DFT results

## NaCa3MgRu2Si2 in P4/nmm
r2SCAN+rVV10 results
modulus of rigidity: 26 GPa
E-modulus: 62 GPa

## Cs2KHgInTeS3 in P21/c
r²SCAN results
modulus of rigidity: 6 GPa
E-modulus: 16 GPa

## Ba2HfZrN4 in P4/nmm, (102) surface
r²SCAN results
surface formation energy: 1.2 J/m2

## RbBa2Sr2Ca2H5S4 in Ccce
HSE06 results
calculated minimum direct band gap: 3.25 eV

## Cu2HgSiTe3S in Cm
HSE06 results
calculated minimum direct band gap: 0.91 eV

## TaRe2 in I4/mmm
r²SCAN results
calculated band gap E_g: 0.0 eV

## InHf2S4 in R-3m
r²SCAN results
V/N: 25 Å³/atom

## WBS4(001) slab in P1
band alignment (HSE06, as a correction to r2SCAN+rVV10) results
HER driving force of conduction-band electrons at pH 7 from HSE06: 0.34 eV
band-edge overpotential for oxygen evolution χ(O₂) at pH 7 (HSE06): 0.27 eV
lower of the HER and OER driving forces at pH 7 for the most stable facet (HSE06): 0.27 eV